La3Sc3As2S (space group Cm) by AM05 → near-Fermi-level density of states (DOS, window half-width ≈ 0.4 eV) 1.147 states/eV per atom
Ta3ReSe8 (space group Imm2), As substituting for Se (site 3 of 4), 6.25% As by r2SCAN+rVV10 (remark: doubtful: the cells may differ in a second way, such as a distortion that only some of them made, so their differences needn't come from the stated change) → near-Fermi-level density of states (DOS, window half-width ≈ 0.4 eV) 0.349 states/eV per atom
LaTiO3 (space group R-3c), F substituting for O, 1 in 18 by DFT-LDA → near-Fermi-level density of states (DOS, window half-width ≈ 0.4 eV) 0.524 states/eV per atom
Sn2GeSi9 (space group P3m1) by mBEEF → near-Fermi-level density of states (DOS, window half-width ≈ 0.4 eV) 0.073 states/eV per atom